First-principles data

- C1 Nb1 Ti1 [R3m], substitutional silicon impurity at the carbon site (Si(C)) (site 2 of 2), 1 in 8: GGA-PBEsol ΔE_sub 2.95 eV
- Be1 Se4 Zn3 [P-43m]: r²SCAN longitudinal acoustic velocity (polycrystalline average) 4.753 km/s, isotropic aggregate VS 2.615 km/s, Debye temperature derived from elastic moduli 313.3 K
- HfTi5N4 [P-1]: r²SCAN+SOC density of states within about 0.4 eV of the Fermi energy 0.513 states/eV per atom
- Au1 La1 [Pnma]: SCAN+rVV10 density of states within about 0.2 eV of the Fermi energy 0.758 states/eV per atom
- Co11 Si5 [Pm-3m]: GGA-PBEsol a 5.497 Å, mass density 7.883 g/cm³, mean NN distance 2.352 Å, mean bond length at the Si site for 8-fold coordination 2.369 Å
- Se2 Si1 [P21/c], substitutional tellurium impurity at the selenium site (Te(Se)) (site 3 of 4), 1 in 32: rVV10 ΔE_sub 0.64 eV
- InGaAl2P4 [P2221], Se substituting for P (next to 4 Al), 1 in 16: r²SCAN a 5.620 Å, lattice constant b 11.07 Å, c-axis lattice parameter 5.607 Å, doped-site bond distance d_avg, averaged over the 4 nearest neighbours 2.539 Å, change in cell volume per atom 0.586 %
- Hf2 Ni3 Pt3 [P63/mmc]: r²SCAN+rVV10 density of states within about 0.4 eV of the Fermi energy 0.191 states/eV per atom
- F6 Ga1 Pd1 [P-1]: MS-PBEl (remark: doubtful: it includes the strain energy of another functional's geometry) enthalpy of formation -1.76 eV/atom
- Ge3 Pd2 [Pnma], (001) facet, 6.3 Å film: r²SCAN E_surf 1.02 J/m2
- ordered LiCl0.5Br0.5 [P-4m2], neutral missing chlorine atom (v(Cl)), 32-atom cell, from the pure elements: r²SCAN energy of formation 5.07 eV
- kawazulite (Bi2Te2Se), substitutional zirconium impurity at the bismuth site (Zr(Bi)), 1 in 14: r²SCAN+D3(BJ) calculated largest energy gap near the Fermi level 0.826 eV, calculated occupied-unoccupied gap 0.000 eV; vs measured: undoped Bi2Te2Se (R-3m): band gap 0.3 eV
- Ba2Rh3PdSb4 [P-4m2]: rMS-RPBEl density of states within about 0.4 eV of the Fermi energy 0.624 states/eV per atom
- Cu2HgSiS2Se2 [C2], B substituting for Si, 1 in 4: HSE ΔE_sub 1.82 eV
- Co2 Ga4 Ir1 Ni1 [R-3m]: PET-OMat-S (machine-learned potential) Hill-averaged shear modulus GH 26.50 GPa, VRH-averaged elastic modulus E 75.39 GPa, elastic modulus C11 239.9 GPa, elastic modulus C12 132.2 GPa, elastic modulus C13 113.0 GPa, elastic modulus C33 264.4 GPa
- Ag1 As5 Ba8 [I-4], neutral silver-on-arsenic antisite defect (Ag(As)) (site 1 of 2), 28-atom cell, from the pure elements: GGA-PBEsol (remark: doubtful) energy of formation 2.68 eV